DFT results

[MACE-MPA-0+D3(BJ) (machine-learned potential)] SiGe3O8 (P3) (remark: doubtful: the cell and its end members may not have kept one structure): energy of mixing ΔE_mix (reference states: SiO2 and GeO2, both in space group P6322) = 3.984 meV/atom
[HSE06] SiGeO4 (P6_3) (remark: doubtful: it includes the strain energy of another functional's geometry): energy of mixing ΔE_mix (reference states: SiO2 and GeO2, both in space group P6322) = 8.213 meV/atom